* Ba4CeV3O12 (Im-3m): hybrid DFT (HSE06) max abs(m) in V atomic spheres 0.79 μB
* Ba$_{2}$Mg$_{6}$Ga$_{3}$ (P$\bar{6}$2m, No. 189): DFT (r2SCAN) principal EFG component V$_{zz}$ at the Ba site -1.30 ×10²¹ V/m², barium electric field gradient (EFG) asymmetry parameter 0.00, Ba quadrupolar coupling magnitude 7.40 MHz, max. NQR freq. (Ba) 3.70 MHz, principal EFG component V$_{zz}$ at the Ga site -2.60 ×10²¹ V/m², gallium electric field gradient (EFG) asymmetry parameter 0.13